crystal & space group & method & result \\
\hline
V4Si4O13 & P-1 & r²SCAN+U & electrons per atom (filled shells, V 3d) 3.3; band centre from the valence band top (filled shells, V 3d) -2.17 eV; electrons per atom (filled shells, Si 3p) 0.9; band centre from the valence band top (filled shells, Si 3p) -7.32 eV; electrons per atom (filled shells, O 2p) 5.1; band centre from the valence band top (filled shells, O 2p) -5.66 eV \\
CrFeCoSi & F-43m & DFT-r2SCAN & states at the Fermi level per eV per atom of its element (Cr 3d) 0.96; states at the Fermi level per eV per atom of its element (Fe 3d) 0.62; states at the Fermi level per eV per atom of its element (Co 3d) 0.085; states at the Fermi level per eV per atom of its element (Si 3p) 0.11 \\
Ni2Au2In & P4/mbm & DFT-r2SCAN & mean Bader basin volume (Ni) 11.3 Å³; mean Bader basin volume (Au) 19.9 Å³; mean Bader basin volume (In) 16.0 Å³ \\
CsAm(SO$_{4}$)$_{2}$ & P-3 & DFT-r2SCAN & net magnetic moment 0.00 μB/atom \\